{"compound": "crystalline ScZrC₂/a-HfO₂ gate stack, interfacial oxygen 2 nm⁻²", "method": "r²SCAN with HSE06 band edges", "remark": "a learned potential made the glass; doubtful", "Schottky barrier Φp [eV]": 4.536}
{"compound": "a-Si₀.₆La₀.₄O₁.₈/Ge interface", "method": "dielectric-dependent PBE0", "remark": "a learned potential made the glass; this method failed its lab check", "calculated band-gap energy of the gate insulator [eV]": 7.354}
{"compound": "ScPd₃–4H-SiC(000-1) interface", "method": "r²SCAN with HSE06 band edges", "remark": "this method failed its lab check", "Schottky barrier Φn [eV]": 1.72, "Schottky barrier Φp [eV]": 1.41}
{"compound": "crystalline Nb₃TiC₄/a-HfO₂ gate stack", "method": "r²SCAN", "remark": "a learned potential made the glass; this method failed its lab check", "effective work function [eV]": 3.994}
{"compound": "P6₃mc ZnO(10-10)/C2/m BaBiO₃(20-1) stack", "method": "r²SCAN+rVV10", "W_sep [J m⁻²]": 1.45, "shortest interfacial contact distance [Å]": 1.92, "interfacial dipole [eV]": 1.95}
{"compound": "P2/c ScNbO₄(010) covered by I-42m V₃S(101)", "method": "r²SCAN+rVV10 with HSE06 band edges", "remark": "this method failed a lab check: a barrier's change between two metals on one substrate", "Schottky barrier Φn [eV]": 0.72, "Schottky barrier Φp [eV]": 4.42}
{"compound": "a-Hf₀.₇Sr₀.₃O₁.₇/4H-SiC interface", "method": "dielectric-dependent PBE0", "remark": "a learned potential made the glass", "calculated band-gap energy of the gate insulator [eV]": 6.071}
{"compound": "Fm-3m KH(110)/P31c Si₃N₄(10-10) heterojunction", "method": "r²SCAN+rVV10 with HSE06 band edges", "valence-band offset (KH minus Si₃N₄) [eV]": 1.04, "conduction-band offset (KH minus Si₃N₄) [eV]": -0.60}
{"compound": "Fdd2 Sr3As4(010) on P63/mmc LiNbO2(0001)", "method": "r²SCAN+rVV10 with HSE06 band edges", "valence-band offset (Sr₃As₄ minus LiNbO₂) [eV]": -0.69, "conduction-band offset (Sr₃As₄ minus LiNbO₂) [eV]": -1.92}
{"compound": "a-Sr₀.₈Mg₀.₂O/GaN interface", "method": "r²SCAN with hybrid band edges", "remark": "a learned potential made the glass; this method failed a lab check: barrier for electrons", "conduction band offset (Sr0.8Mg0.2O relative to GaN) [eV]": 1.202}
{"compound": "Fm-3m YSb(100)/Pnma NiSi(111) stack", "method": "r²SCAN+rVV10", "W_sep [J m⁻²]": 1.95, "shortest interfacial contact distance [Å]": 2.49, "work function of YSb minus that of NiSi [eV]": -0.44}
{"compound": "Si(110)/TiSi(010) heterointerface with P atoms occupying Si sites", "system": "1.59×10¹⁴ per cm²", "method": "HSE", "remark": "the contact is strongly strained; an idealized interface; the same calculation in r2SCAN failed its lab check", "E_seg (from bulk Si) [eV]": -1.14, "segregation energy E_seg from the TiSi interior [eV]": -0.12, "partition energy ΔE_part (TiSi − Si) [eV]": -1.02}
{"compound": "P6/mmm AlB₂(10-11)/Fm-3m SrCl₂(111) stack", "method": "r²SCAN+rVV10", "remark": "this method failed a lab check: work of separation", "W_sep [J m⁻²]": 0.38}
{"compound": "crystalline HfTaN₂/a-HfO₂ gate stack, interfacial oxygen 4.5 nm⁻²", "method": "r²SCAN", "remark": "a learned potential made the glass; this method failed its lab check", "effective work function [eV]": 4.239}
{"compound": "Si(001)/TiSi(111) heterointerface with Ga atoms occupying Si sites", "system": "1.12×10¹⁴ per cm²", "method": "r²SCAN", "remark": "the reference site may not be converged; an idealized interface; this method failed its lab check", "E_seg (from bulk Si) [eV]": -0.91, "segregation energy E_seg from the TiSi interior [eV]": -0.71, "partition energy ΔE_part (TiSi − Si) [eV]": -0.21}
{"compound": "amorphous In0.6Zn0.4O1.3 on GaN", "method": "r²SCAN with hybrid band edges", "remark": "a learned potential made the glass; this method failed a lab check: barrier for electrons", "conduction band offset (In₀.₆Zn₀.₄O₁.₃ relative to GaN) [eV]": -1.506}